Calculated properties

SrGa2Sb2(10-11) surface (R-3m), terminated by Ga over Sb by r2SCAN+rVV10 -> Δz of surface Ga (positive away from the slab center) -0.56 angstrom